First-principles data

Ge4S2SeTe (space group Pm), 2D sheet, 2-layer stack; rev-vdW-DF2; reciprocal of the direction-averaged inverse hole effective mass 0.512 m_0
BaZrGe2 (space group Pmn21); DFT (PBEsol); N(E) within ~0.2 eV of E_F 0.588 states/eV per atom
Sn2PtS2Se4 (space group Cm); PBE+D3(BJ); a 13.02 Å; lattice constant b 3.757 Å; c-axis lattice parameter 8.586 Å; mass per unit volume 6.552 g/cc; average nearest-neighbour interatomic distance 2.551 Å; ∠(a, c) of the conventional cell 101.3 °
ordered Sn0.25Ge0.75O2 (space group C2/m); DFT (PBEsol); reciprocal of the direction-averaged inverse hole effective mass 1.332 m_0; maximum zone-centre phonon frequency ω_max of the modelled cell 792.1 cm⁻¹
Nb2CN (space group P-6m2), chlorine substitutional on carbon, substitution level 1/12; r2SCAN meta-GGA; a 3.013 Å; c-axis lattice parameter 5.768 Å; average distance from the dopant site to its 6 nearest neighbors 2.379 Å; volume change per atom 1.459 %
(010) ordered Sn0.5Si0.5O2 surface (space group Cmmm), 9.6-Å-thick slab; HSE06@PBE; CBM depth below vacuum 5.05 eV
Mn2Co21B6 (space group Fm-3m); DFT (PBEsol); a 10.27 Å
caesium hexafluorobismuthate, slab cut parallel to the (11-20) plane, roughly 8 Å in thickness, outermost F sites occupied by H; HSE06@PBE; theoretical band gap 5.52 eV
SnCd2Se2Te (space group P3m1), arsenic substitutional on selenium (next to 3 Cd and 3 Sn), substitution level 1/8; DFT (PBEsol); substitution energy E_sub 0.91 eV
(110) lead dichloride surface (space group Fm-3m), 12.2-Å-thick slab; DFT (PBEsol); CBM depth below vacuum 3.38 eV
(100) Ga3P2As surface (space group I-4m2), 5.8-Å-thick slab; DFT (PBEsol); average nearest-neighbour interatomic distance 2.363 Å; film thickness t from the outermost nuclear positions 4.490 Å; shortest interatomic distance d_min 2.334 Å
TiNbMo2 (space group Imm2); DFT (PBE); volume 16.4 A^3/atom
Ca2BiNbO6 (space group Amm2); r2SCAN meta-GGA; a 7.421 Å; lattice constant b 5.958 Å; c-axis lattice parameter 9.503 Å
(100) KIn2Ga2 surface (space group I4/mmm), 9.2-Å-thick slab; r2SCAN meta-GGA (remark: doubtful: it includes the strain energy of another functional's geometry); γ_surf 0.52 J/m2
In3TeSeS (space group Cm), 2D sheet, 2-layer stack; r2SCAN+D4; ionisation energy 5.69 eV
ScPb2NbO6 (space group Amm2), nitrogen substitutional on oxygen (next to 1 Nb, 1 Pb and 1 Sc), 16.7% N substitution; PW91 (remark: doubtful: the moment doesn't fit the electron count, so bands are partly filled on this k-mesh); total spin magnetic moment of the cell 0.822 Bohr magnetons; highest spin magnetic moment among all atomic sites 0.615 Bohr magnetons
(001) B20 cobalt monogermanide surface, 13.9-Å-thick slab; optB86b-vdW; workfunction 4.70 eV
YSeH (space group P-6m2), Zr substituting for Y, under +0.5% of biaxial strain in the (0001) plane (on the ordered crystal's own axes), 1 in 8; TPSS (remark: doubtful); total spin magnetic moment of the cell 0.001 Bohr magnetons; highest spin magnetic moment among all atomic sites 0.000 Bohr magnetons
ordered GaSe0.5S0.5, neutral gallium monovacancy (next to 1 Ga, 2 S and 1 Se) in a sheet, 36-atom host supercell; DFT (PBE); height difference Δz between the highest and lowest atoms 5.061 Å; mean radial shift ⟨Δr⟩ of the defect's first neighbours (negative if inward) -0.246 Å; maximum displacement of a host atom from its unrelaxed position 1.334 Å
(110) CsCl-type MgY surface, 16.1-Å-thick slab; DFT-LDA; workfunction 3.93 eV
ordered Sn0.5Si0.5C (space group P3m1), neutral carbon monovacancy (site 1 of 6), 36-atom supercell, referenced to the pure elements; SevenNet-0 (machine-learned potential); formation energy -0.38 eV
Hf4As2O4BrCl (space group P1); MACE-MPA-0+D3(BJ) (machine-learned potential); volume 15.9 A^3/atom
W3MoSe4Te4 (space group Pm), chlorine substitutional on tellurium (site 3 of 4), substitution level 1/8; r2SCAN+rVV10; substitution energy E_sub -0.83 eV
A15 Mo3Ir; MS2; N(E) within ~0.4 eV of E_F 1.110 states/eV per atom